First-principles data

Formula, Case, Theory, Remark, Nuclear quadrupole coupling constant C_Q of ⁶⁷Zn [MHz]
"amorphous multicomponent oxide with In, Ga and Zn cations in a mole ratio of 1:4:1", "Zn atom (bonded to 5 O; to 4 O without the defect; 3.37 Å from the defect) at an O vacancy (charge +2; the missing O was bonded to 1 In, 1 Ga and 1 Zn; nearest metals Ga at 2.0 Å, Zn at 2.3 Å, In at 2.8 Å, Ga at 3.1 Å and Zn at 3.1 Å)", HSE06 on r2SCAN geometries, such values missed their lab check; a learned potential made the glass; includes a lasting rearrangement of the glass, -13.0